Computed values

crystal  space group  system  theory  remark  result
Ag2ScF5  Immm  at 1.5 GPa  r²SCAN  -  largest F–ligand distance in the first coordination shell 2.007 Å; dilatation ΔV/V -2.632 %
monoclinic C2F4  P2_1/c, No. 14  -  HSE06+D3  -  largest F–ligand distance in the first coordination shell 1.318 Å
orthorhombic CsBi2F7  Cmmm, No. 65  +1.5% uniaxial strain parallel to [001]  HSE06  -  largest F–ligand distance in the first coordination shell 2.341 Å; mean lateral strain ε_lat -0.234 %
MnAlF5  Immm  +2.4% biaxial strain in the (100) plane  HSE06  doubtful: two programs disagree under PBEsol  largest F–ligand distance in the first coordination shell 2.082 Å